Crystal; System; Functional; Remark; ΔE_rxn per added molecule, 0 → 0.8 nm⁻² [eV]; ΔE_rxn per added molecule, 0.8 → 1.7 nm⁻² [eV]; ΔE_rxn per added molecule, 1.7 → 2.5 nm⁻² [eV]; ΔE_rxn per added molecule, 2.5 → 3.3 nm⁻² [eV]
amorphous HfO2 with 6.7×10¹⁴ OH/cm²; inhibitor layer of (dimethylamino)trimethylsilane (bound by SiMe3(NMe2) + H* → SiC3H9* + C2H7N), cell footprint 1.19 nm²; r2SCAN+rVV10; "this method missed its lab check on layers' densities and losses; one patch of a glass that a learned potential made; sensitive to the site"; -1.02; -1.04; -0.73; -0.46